MgPd4In3 [I4/mmm], neutral Pd on the In site (8-fold site), 32-atom cell, from the pure elements
functional: hybrid DFT (HSE06)
remark: doubtful: it includes the strain energy of another functional's geometry
ΔEf: 0.72 eV

FeCo2Al4 [I4/mmm], neutral Co on the Al site, 28-atom cell, from the pure elements
functional: TM
remark: doubtful: it includes the strain energy of another functional's geometry
ΔEf: 1.48 eV

Hf2Zr2Se5Te3 [P3m1], neutral Hf-on-Zr antisite (site 1 of 2), 36-atom cell, from the pure elements
functional: rev-vdW-DF2
ΔEf: 0.15 eV

TiVCSi [Pmm2], neutral C monovacancy, 32-atom cell, from the pure elements
functional: hybrid DFT (HSE06)
remark: doubtful: it includes the strain energy of another functional's geometry
ΔEf: 1.32 eV